Computed values

[ωB97M-V with measured sublimation enthalpies] the reaction MoOCl4(g) + 3 SiH4(g) → Mo(s) + 2 SiCl2(g) + SiH3OH(g) + 4 H2(g) (remark: this method missed its lab check): reaction enthalpy at 298 K = -2.27 eV
[ωB97M-V with measured sublimation enthalpies] the reaction Ru(dmbd)(CO)3(g) + 1/2 (CH3)3CNH2(g) → Ru(s) + 3/2 dmbd(g) + 3/2 CO2(g) + 1/2 HCN(g), dmbd: 2,3-dimethylbutadiene (remark: this method missed its lab check): reaction enthalpy at 298 K = 0.30 eV
[ωB97M(2) with measured sublimation enthalpies] the reaction Rh(C2H4)2(acac)(g) + 8 H2O(g) → Rh(s) + 2 C2H4(g) + 5 CO2(g) + 23/2 H2(g), acac: acetylacetonate (remark: the same calculation in ωB97M-V missed its lab check): reaction enthalpy at 298 K = 3.52 eV
[CCSD(T) with measured sublimation enthalpies] reaction Ir(MeCp)(chd)(g) + 12 HCOOH(g) → Ir(s) + 24 CO(g) + 39/2 H2(g), chd: 1,3-cyclohexadiene: reaction enthalpy at 298 K = 16.89 eV
[ωB97M(2) with measured sublimation enthalpies and rev-vdW-DF2's formation energy of the solid] the reaction Mo((CH3)3CN)2(N(CH3)2)2(g) + 4 SiH3Cl(g) → MoSi2(s) + (CH3)3CNH2(g) + CH3C(CH2)CH3(g) + 2 CH3NCH2(g) + 2 SiCl2(g) + 5 H2(g) + NH3(g) (remark: the same calculation in ωB97M-V missed its lab check): reaction enthalpy at 298 K = 2.03 eV
[ωB97M-V with measured sublimation enthalpies and rev-vdW-DF2's formation energy of the solid] reaction Ti(N(CH3)2)2Cl2(g) + 3 SiH3N(CH3)2(g) → TiSi2(s) + 5 CH3NCH2(g) + SiCl2(g) + 7 H2(g) (remark: this method missed its lab check): reaction enthalpy at 298 K = 7.14 eV
[ωB97M-V with measured sublimation enthalpies and rev-vdW-DF2's formation energy of the solid] reaction 3 [AlCl3]2(g) + 1/2 [ScBr3]2(g) + 6 H2(g) → Al3Sc(s) + 3 AlBrCl2(g) + 12 HCl(g) (remark: this method missed its lab check): reaction enthalpy at 298 K = 16.69 eV
[ωB97M-V with measured sublimation enthalpies] the reaction 5 Al(C2H5)3(g) + TaI5(g) → Ta(s) + 5 Al(C2H5)2I(g) + 5/2 C2H4(g) + 5/2 C2H6(g) (remark: this method missed its lab check): reaction enthalpy at 298 K = -2.89 eV